Computed values

We ran DFT-HSE06 on Ge DB with Ge_2O backbonding near the HfO₂/Ge(001) interface (0.4 Å into the Ge from interface 2, the lower (001) face of Ge against HfO2, total charge 0, reaction: Ge• + H2 → Ge-H + H) (remark: one path at one site in one model; the released atom ends up bonded, not free; not checked against measurements) and found that its energy of the transition state relative to the neutral dangling bond alone and H2 in the gas is 0.89 eV and its reaction energy from separated reactants to separated products is 1.50 eV.
We ran r2SCAN+rVV10 on the reaction HfCp(NMe2)3 → C11H22HfN3* + H* (by C-H scission; HfCp(NMe2)3 = (cyclopentadienyl)tris(dimethylamido)hafnium) at a full inhibitor layer of pyridine (bound by pyridine → C5H4N* + ½ H2; 4.7 per nm²) on bare (110) face of tungsten (1.48 nm² cell) and found that its Bader charge of the reacting W atom at the transition state is 0.11 e, its Bader charge of the reacting C atom at the transition state is 0.50 e and its Bader charge of the reacting H atom at the transition state is -0.29 e.
We ran r2SCAN with semicore states on an O atom (bonded to 2 In and 2 Zn at 1.98 to 2.30 Å) in non-crystalline In-Zn oxide of metal composition In:Zn = 1:3 (defect-free, quenched sample 3) (remark: such values missed their lab check; a learned potential made the glass) and found that its quadrupole coupling C_Q of ¹⁷O is -2.73 MHz.
When a 4-layer stack of InSe in AbbA BaaB AbbA BaaB stacking (sites lettered from the bottom, anions in capitals) is calculated with r2SCAN+rVV10 (remark: not checked against measurements), the share of the conduction band minimum on layer 1 from the bottom is 20 %, the share of the conduction band minimum on layer 2 from the bottom is 30 %, the share of the conduction band minimum on layer 3 from the bottom is 30 % and the share of the conduction band minimum on layer 4 from the bottom is 20 %.
When the removal of one surface atom as SiBr4(g) on HBr-covered Si(100), 6.8 molecules/nm² adsorbed on the clean p(2×2) buckled-dimer reconstruction (1.18 nm² cell) is calculated with HSE06//r2SCAN+rVV10 (remark: not checked against measurements; a rebuilt layer, which a real surface needn't reach; an upper bound), the removal energy (at the easiest site found, with any ligands taken from the surface) is 2.03 eV.
We ran r2SCAN on r2SCAN+rVV10 geometries on a surface Mo atom (bonded to 10 Mo, and to N of the adsorbate; 0.1 Å above the adsorbate-free surface's top heavy atom; one of 2 alike) beside the adsorbed product of the step SiMe3* → SiMe2* + Me* (earlier: SiMe3(NMe2) dissociates at its bond to NMe2) on adsorbate-free Mo (110) facet (coverage 0.89 per nm²) (remark: the product may have lower forms) and found that its Bader charge of Mo (ground state) is 0.26 e and its Bader charge of Mo (with the core hole, counting its charge) is -0.18 e.
When D513 Ni2Al3(11-20) with one adsorbed O atom per cell (135 Å² surface cell) is calculated with r2SCAN + Boltzmann transport (remark: this method missed its lab check on pure metals), the diffuseness 1 - p of electron scattering (share of drift momentum lost, 0 if specular) is 0.389, the added resistivity times thickness per surface of a thick film (averaged over current directions) is 11.82 μΩ cm nm, the added resistivity times thickness per surface of a thick film (current along [0001]) is 14.61 μΩ cm nm, the added resistivity times thickness per surface of a thick film (current along [1-100]) is 9.04 μΩ cm nm, the diffuse-scattering cross-section per defect is 41.2 Å² and the rise in resistivity times thickness over the clean surface's, scaled to one defect per nm² is 12.52 μΩ cm nm.
When antipolar orthorhombic Hf₀.₅Zr₀.₅O₂ (space group Pbca) in which lanthanum and germanium substitute for 6.25% and 3.12% of the cations, respectively, and 1.56% of the oxygen sites are left empty to compensate (stress-free, one quasi-random Zr15Hf14La2GeO63 cell) is calculated with r2SCAN+rVV10, the effective coordination number of Ge is 5.2, the mean bond length of Ge is 1.906 Å, the effective coordination number of O is 3.3 and the mean bond length of O is 2.131 Å.
When detachment of acac from BH₂ in BH₂OC(CH₃)(CHC(CH₃)(O))* on Cu(111), with both fragments remaining adsorbed (acac: acetylacetonate) is calculated with r2SCAN+rVV10//rev-vdW-DF2 (remark: not checked against measurements), the reaction energy (each species adsorbed separately) is 0.67 eV.
We ran B2GP-PLYP-D3(BJ)//ωB97X-D3(BJ) on gaseous HfH⁺ (singlet, cation of: hafnium monohydride) and found that its electronic energy of the triplet relative to the singlet is 0.14 eV.
When an O atom (bonded to 3 In; 3.31 Å from the defect) at an O vacancy (charge 0; the missing O was bonded to 3 In; nearest metals In at 1.5 Å, In at 2.1 Å, In at 2.5 Å, Zn at 2.8 Å and Zn at 3.3 Å) in amorphous multicomponent oxide with In, Ga and Zn cations in a mole ratio of 4:2:3 is calculated with DFT-r2SCAN (remark: not checked against measurements; a learned potential made the glass; with the core hole its sign may differ), the initial-state O 1s binding-energy shift (relative to its element's mean in the defect-free film) is -0.32 eV and the initial-state O 1s binding-energy shift (relative to the same atom without the defect) is -0.14 eV.
We ran r2SCAN on PBEsol geometries on hydrogen atoms inserted at random interstitial positions in IrAl (space group Pm3̄m, #221) (6.1 per 100 lattice sites) (remark: a cell changed shape, which a film might not allow; not fully relaxed) and found that its rough share of the projected density of states at the Fermi level (on Ir) is 97 %, its rough share of the projected density of states at the Fermi level (on Al) is 2 % and its rough share of the projected density of states at the Fermi level (on H) is 0.0 %.